According to r2SCAN+rVV10, the (116) surface plane of Tl₃Zr [#139] has a surface energy of 0.81 J/m2.

At the r²SCAN level, the (101) surface plane of BiLaS [#129] shows a surface energy of 0.45 J/m2.

According to r²SCAN, the (010) surface plane of CaB₂C₁₄ [#44] (remark: may be polar) has a surface energy of 0.58 J/m2.

According to GGA-PBEsol, the (001) surface plane of BiTa₈Hf₄Sb₂As [#25] has a surface energy of 1.09 J/m2.

At the r²SCAN level, the (210) surface plane of SnSc₃B [#221] shows a surface energy of 1.78 J/m2.

According to r2SCAN+rVV10, the (01-12) surface plane of Sb₃Te₂ [#166] has a surface energy of 0.29 J/m2.

According to r²SCAN, the (112) surface plane of CeMg2Si2-type Pd₂BaAs₂ has a surface energy of 0.75 J/m2.

At the r2SCAN+rVV10 level, the (201) surface plane of RuTeSe [#198] shows a surface energy of 1.49 J/m2.

According to r2SCAN+rVV10, the (100) surface of KBa3AgHgBi2 [Pmm2] has a surface energy of 0.53 J/m2.

At the r2SCAN+rVV10 level, the (0001) surface plane of platinum disulphide [#166] shows a surface energy of 0.17 J/m2.

According to r²SCAN, the (001) surface plane of Al₃Sr [#63] has a surface energy of 0.93 J/m2.

According to r²SCAN, the (01-15) surface of Ti2B2C [R-3m] has a surface energy of 2.58 J/m2.

According to r²SCAN, the (30-1) surface of Sn23O44 [P2/m] has a surface energy of 1.15 J/m2.

At the r²SCAN level, the (011) surface of NbW3 [Immm] shows a surface energy of 3.66 J/m2.

At the r2SCAN+rVV10 level, the (0001) surface of KAgTe [P63/mmc] shows a surface energy of 0.45 J/m2.

At the r²SCAN level, the (100) surface plane of TiRa₂O₄ [#14] shows a surface energy of 0.67 J/m2.

At the r²SCAN level, the (213) surface plane of Ni₂PrB₂C [#139] (no spin) shows a surface energy of 1.76 J/m2.

At the r²SCAN level, the (010) surface of HfTiO4 [Pca21] shows a surface energy of 1.39 J/m2.

According to r2SCAN+U, the (10-11) surface of Bi2MnHfO6 [R3] (remark: may be polar) has a surface energy of 0.89 J/m2.

According to r²SCAN, the (100) surface plane of BiMn₂Sr₂SbH₂ [#99] has a surface energy of 0.82 J/m2.

According to r2SCAN+rVV10, the (0001) surface plane of LaCa₂Na₅N₂ [#164] has a surface energy of 0.27 J/m2.

At the r²SCAN level, the (100) surface plane of Zn₂TeS [#33] shows a surface energy of 0.35 J/m2.

At the r2SCAN+D4 level, the (031) surface plane of Sb₄TeS₅ [#31] shows a surface energy of 0.20 J/m2.

At the r²SCAN level, the (10-14) surface of HfZrN2 [R-3m] shows a surface energy of 1.62 J/m2.